At the r2SCAN+rVV10 level, Cu2Te3 in C2/m shows a formation energy of 0.00 eV per atom.
At the HSE06 level, K4(SO4)Te in Pmc2_1 shows a formation energy of -1.69 eV per atom.
According to r²SCAN, ScNbFeAl3 in R3m has a formation energy of -0.38 eV per atom.
According to r2SCAN+rVV10, Zn3TiGe2O9 in P-3 has a formation energy of -2.10 eV per atom.